Computed values

Heusler-type Mn$_3$Si was studied in r²SCAN (remark: doubtful: the run may have ended in a false, metastable or unconverged electronic or spin state), where its density of states within about 0.4 eV of the Fermi energy equals 0.603 states/eV per atom, its spin polarization around the Fermi energy equals -42.71 % and its maximum local spin moment equals 1.652 μB. Measurements on Mn3Si (Fm-3m) find an ordered moment of 1.72 μB (DO3, for Mn, B site).
A W dopant on a Ta site (WTa) (site 1 of 3) in Ta$_5$Al$_3$ (#65) (1 out of 20) was studied in optB86b-vdW, where its density of states within about 0.4 eV of the Fermi energy equals 0.585 states/eV per atom.
A neutral Ba vacancy (site 2 of 2) in Ba3Sc2BiO9 (P-3m1) (30-atom cell) was studied in vdW-DF3-opt1, where its density of states within about 0.4 eV of the Fermi energy equals 0.797 states/eV per atom.
CeNiSi4 (Cmcm) was studied in OFR2 (remark: doubtful: the average over energy may be far from the value at the Fermi level itself, and can even change the other way), where its density of states within about 0.4 eV of the Fermi energy equals 0.672 states/eV per atom.
Within MS-PBEl, AgPd$_5$InSb (#107) is found to have a density of states within about 0.4 eV of the Fermi energy of 0.429 states/eV per atom.
Within PBEsol, a neutral vacancy on the W sublattice (v$_\text{W}$) (14-fold site) in V$_4$W$_3$ (#139) (35-atom supercell) is found to have a density of states within about 0.4 eV of the Fermi energy of 1.079 states/eV per atom.
Neutral Ca on the Sn site (CaSn) in CaLaInSn (#216) (32-atom supercell) was studied in r²SCAN, where its density of states within about 0.4 eV of the Fermi energy equals 0.616 states/eV per atom.
A Pb dopant on an Al site (PbAl) in Ti$_5$ZnAl$_2$ (#12) (1 out of 8) was studied in r²SCAN, where its density of states within about 0.4 eV of the Fermi energy equals 0.967 states/eV per atom.
An O dopant on a P site (OP) (9-fold site) in CaRu$_6$P$_4$ (#187) (1 out of 12) was studied in HSE06, where its density of states within about 0.4 eV of the Fermi energy equals 0.397 states/eV per atom.
La$_2$Pt$_4$AlSi$_3$ (#21) was studied in GAM, where its density of states within about 0.4 eV of the Fermi energy equals 0.597 states/eV per atom.
A Ti dopant on a Sn site (TiSn) in δ-AuSn (#194) (with 12.5% titanium) was studied in TPSS, where its density of states within about 0.4 eV of the Fermi energy equals 0.536 states/eV per atom.
Within r²SCAN, Ta$_3$Ru$_4$Al (#123) is found to have a density of states within about 0.4 eV of the Fermi energy of 0.524 states/eV per atom.
A Mn dopant on a Ti site (MnTi) in Ti$_3$Zn$_3$N (#227) (1 out of 12) was studied in GAM, where its density of states within about 0.4 eV of the Fermi energy equals 0.676 states/eV per atom, its spin polarization around the Fermi energy equals -3.58 %, its total magnetic moment per cell equals 1.348 μB and its maximum local spin moment equals 3.263 μB.
Within LDA, V$_2$CrMn (#123) is found to have a density of states within about 0.4 eV of the Fermi energy of 0.655 states/eV per atom.
CoAl$_6$Si$_2$ (#157) was studied in BLYP, where its density of states within about 0.4 eV of the Fermi energy equals 0.254 states/eV per atom.
Within HSE06+D3(BJ), a neutral S interstitial (S$_\text{i}$) in TaW$_3$S$_2$Se$_6$ (#187) (48-atom supercell) is found to have a density of states within about 0.4 eV of the Fermi energy of 0.146 states/eV per atom.